DFT results

Ga3InN3Sb in P3m1, under biaxial strain of -2.4% in the (0001) plane / rVV10 / lattice constant a 3.168 Å / lattice constant c 14.71 Å / density 6.336 g/cm³ / mean distance to the nearest neighbour 2.091 Å / shortest distance from In to its first shell of neighbours 2.262 Å / longest distance from In to its first shell of neighbours 2.262 Å
LaYTa2O8 in P2, +0.5% uniaxial strain along [010] / DFT-PBE / lattice constant a 5.237 Å / lattice constant b 5.699 Å / lattice constant c 5.419 Å / density 7.417 g/cm³ / mean distance to the nearest neighbour 2.005 Å / shortest distance from La to its first shell of neighbours 2.399 Å
BP in P63/mmc / rVV10 / lattice constant a 3.225 Å / lattice constant c 7.352 Å / density 2.096 g/cm³ / mean distance to the nearest neighbour 1.862 Å / shortest distance from B to another atom 1.862 Å; vs experiment: BP (sphalerite, F-43m): density 2.89 g/cm³ (300 K, pycnometry)
WTi in Cmmm / DFT-PBEsol / lattice constant a 3.138 Å / lattice constant b 4.508 Å / lattice constant c 4.423 Å / density 12.30 g/cm³ / mean distance to the nearest neighbour 2.712 Å